Simulation summary

| formula | space group | case | method | remark | result |
|---|---|---|---|---|---|
| cubic AlInScY | F4̄3m | neutral aluminum-on-yttrium antisite defect (Al_Y), 32-atom supercell | HSE06 | - | electronic DOS in a window of about ±0.4 eV centered on the Fermi energy 0.435 states/eV per atom |
| hexagonal Ta₃AsP₂ | P6̄m2 | - | PBEsol | without LO-TO splitting | highest-frequency Γ mode without LO–TO splitting 401 cm-1 |
| Ru3Pt | P63/mmc | Cu substituting for Ru, 1 in 18 | PBEsol | - | electronic DOS in a window of about ±0.4 eV centered on the Fermi energy 1.067 states/eV per atom |
| trigonal Ga₂Pd₂SrBa | P3̄m1 | tin on the gallium site (Sn_Ga), 1 of 8 replaced | r2SCAN | - | a-axis lattice constant 4.397 Å; c-axis length 9.435 Å; ⟨dNN⟩ (dopant site, 3-fold coordination) 2.686 Å; relative variation of the volume per atom 1.859 % |
| Ag₂Au₈Sc | - | (100)-oriented slab, roughly 14 angstroms thick, using the ordered phase's crystallographic axes, outermost silver atoms replaced by lithium | HSE06 | - | WF 3.52 eV |
| cubic NbFeSr₂O₆ | Fm3̄m | - | PBEsol | not the ground state; doubtful: the moment doesn't fit the electron count, so bands are partly filled on this k-mesh | electronic DOS in a window of about ±0.4 eV centered on the Fermi energy 0.244 states/eV per atom; near-EF spin polarization -1.81 %; largest on-site spin moment 3.658 μB |
| ThCr2Si2-type SrCo2Si2 | I4/mmm | (100) surface, 3.9 Å film | r2SCAN | - | specific surface energy 1.72 J m⁻² |
| monoclinic Zn₂CdS₃ | Cc | (010) surface plane, 17.6 Å thick layer | HSE06 | - | ionization energy 6.63 eV |
| MoW₃S₄Te₄ | - | iodine on the sulfur site (I_S) (site 2 of 2) in a sheet, 1 of 12 replaced | PBEsol | doubtful | WF 3.85 eV |
| orthorhombic Mo₂W₅Ta | Pbam | neutral tungsten-on-tantalum antisite defect (W_Ta), 32-atom supercell | PBEsol | - | electronic DOS in a window of about ±0.4 eV centered on the Fermi energy 0.481 states/eV per atom |
| tetragonal CoIrGe₄ | P4/mmm | - | HSE06 | - | electronic DOS in a window of about ±0.4 eV centered on the Fermi energy 0.294 states/eV per atom |
| trigonal Co₂RhLa₆ | P3̄1m | - | HISS | - | electronic DOS in a window of about ±0.2 eV centered on the Fermi energy 0.735 states/eV per atom |